Computed values

amorphous InGaZnO4 (cooled at 3 K/ps), O vacancy (charge +1; the missing O was bonded to 1 In, 1 Ga and 1 Zn; nearest metals In at 1.8 Å, Ga at 2.2 Å, Zn at 2.2 Å, Zn at 2.8 Å and Ga at 3.0 Å) by LAK on r²SCAN geometries (remark: not checked against measurements; a learned potential made the glass; it may ionize in a larger cell; this form is never the stable one in HSE06) → standard deviation of the full EPR spectrum due to In, Ga and H hyperfine splittings 307.5 mT, root-mean-square width of the entire electron spin resonance spectrum arising from indium, gallium and hydrogen hyperfine interactions (neglecting the nucleus that broadens it most) 19.3 mT, spin participation number divided by the number of atoms in the cell (N ≈ 170) 0.063